Calculations on the (110) surface plane of tetragonal Hf₄MnRh₃ (No. 123) (9.1 Å thick) with HISS yield a work function of 4.3 eV.
Calculations on Pt substituting for Rh in rhombohedral Mg₂RhBiO₆ (No. 146) (1/4 substitution) with r2SCAN+rVV10 yield a calculated widest band gap in the vicinity of the Fermi level of 0.943 eV and a calculated ε(lowest unoccupied) − ε(highest occupied) of 0.000 eV.
Calculations on CoRhAs2S2 (P21) with HLE17 yield a photon energy at which the absorption coefficient reaches 10 μm⁻¹ of 1.327 eV, a power reflection coefficient at 589 nm of 52.84 %, a refractive index n (λ = 589 nm) of 4.594, a k (589 nm) of 2.770, a refractive index n (λ = 193 nm) of 1.187 and a k (193 nm) of 1.980.
With HSE06, we obtain for monoclinic AuCuS₄ (No. 13) a median photon energy of the optical transitions of 3.093 eV.
With r2SCAN, we obtain for the (110) surface plane of Heusler TiPd₂Al (10.9 Å thick) a ⟨d_NN⟩ of 2.628 angstrom, a height difference between the highest and lowest nuclei in the film of 8.829 angstrom and a minimum interatomic distance of 2.569 angstrom.
With r2SCAN, we obtain for the (100) surface plane of orthorhombic AgNi₂GaF₈ (No. 65) (10.0 Å thick) a surface energy per unit area of 0.6 J m-2.
Calculations on Y substituting for Mg in chalcopyrite magnesium silicon arsenide (No. 122) (1/16 substitution) with HSE06 yield a largest on-site spin moment of 0.028 μB.
With r2SCAN+D3(BJ)+SOC, we obtain for a neutral Ti vacancy defect in tetragonal TiMo₅Pt₂ (No. 115) (32-atom simulation cell, with respect to the elemental phases) (remark: doubtful: it includes the strain energy of another functional's geometry) an E_form of 3.8 eV.
With LDA, we obtain for the (112̄0) surface plane of rhombohedral LaScSe₂ (No. 166) (11.9 Å thick) a work function of 3.0 eV.
Calculations on tetragonal V₅GaAl₂ (No. 139) with PBEsol yield an E_f of -0.2 eV per atom.
Calculations on a neutral Sn vacancy defect (site 4 of 4) in tetragonal SrY₂Sn₉ (No. 123) (24-atom simulation cell, with respect to the elemental phases) with PBEsol (remark: doubtful) yield an E_form of 0.9 eV.
Calculations on Zr3NbN3 (Cmcm) with r2SCAN yield an electronic density of states near the Fermi level (within about 0.4 eV) of 0.445 states/eV per atom.